Computed values

Crystal; Space group; System; Functional; Remark; Defect formation energy of dissolved Na, Zr-rich chemical potentials, bulk Na reference [eV]; Defect formation energy of dissolved Na, C-rich chemical potentials, bulk Na reference [eV]
zirconium carbide (ZrC); Fm-3m, No. 225; sodium at the zirconium position (Na_Zr), chemical-potential range limited by precipitation of the pure elements or by vacancies forming spontaneously, without other compounds as competing phases; PBEsol on r²SCAN geometries; not checked against measurements; 6.44; 5.47